r2SCAN with HSE06 band edges gives N on Se's site in Cu2ZnSiSe2S2 (C2) (remark: further charges may be stable) a (0/-) CTL above the VBM of 0.46 eV and a (0/-) CTL below the CBM of 1.59 eV. r²SCAN gives a (0 0 1) slab of V-Sn compound V3Sn (Cmcm) (V3Sn termination above V3Sn) an outward relaxation of surface V atoms relative to the slab center of -0.08 Å and an outward relaxation of surface Sn atoms relative to the slab center of 0.24 Å. r²SCAN gives marcasite-type cobalt diselenide(1 2 0) (a half-occupied layer of Co termination above 2 Se) an average surface stress (fxx + fyy)/2 (positive in tension) of 1.5 N/m. r²SCAN gives fluorite-type PtSn2(1 0 0) (2 Sn termination above Pt) a work function Φ of 4.35 eV. r²SCAN predicts that BaSbF5(1 0 0) (Pbcm) (2 F termination above Sb) has a calculated E_gap at the surface of 5.17 eV. HSE06 gives diffusion of interstitial nickel in bixbyite scandium oxide (neutral charge state) a migration energy (Em) for three-dimensional transport of 0.79 eV. r2SCAN with HSE06 band edges predicts that an antimony-on-oxygen antisite (Sb_O) in Ca3SbBO3 (P63/mmc) (at the defect's most favorable μ limit) (remark: further charges may be stable) has a defect formation energy with EF halfway between the VBM and CBM of 3.74 eV. HSE06 predicts that O on P's site next to a vacancy of Ga in zinc-blende GaP (F-43m) (remark: v_Ga can rearrange into a lower defect) has an Eb for Fermi level at the valence band maximum (positive = bound) of 1.29 eV, an Eb for Fermi level in the middle of the gap (positive = bound) of 2.41 eV, an Eb for Fermi level at the conduction band minimum (positive = bound) of 0.80 eV and an Eb for neutral pair from neutral constituents (positive = bound) of 2.68 eV. r2SCAN+rVV10 with HSE06 band edges gives Hg vacancy in MgHg2Te3 (Cmc21) a zero-phonon line for hole capture in charge state +1 of 0.68 eV and a relaxation energy for hole capture in charge state +1 of 0.61 eV. r²SCAN gives the random-alloy phase of Rh0.5Co1.5MnGe (Fm-3m) an E_f of -0.34 eV per atom. r2SCAN+rVV10 with HSE06 band edges gives a tin interstitial (Sn_i) in chalcopyrite cadmium tin arsenide (remark: further charges may be stable) a (2+/+) CTL above the VBM of 0.26 eV, a (2+/+) CTL below the CBM of 0.01 eV, a (+/0) CTL above the VBM of 0.27 eV and a (+/0) CTL below the CBM of 0.00 eV. r²SCAN predicts that the vacancy-vacancy pair (v_Zn–v_Zn) in zinc oxide (ZnO) (remark: the host may rearrange around v_Zn–v_Zn(-1)) has a metastable (-/2-) CTL above the VBM of 0.48 eV.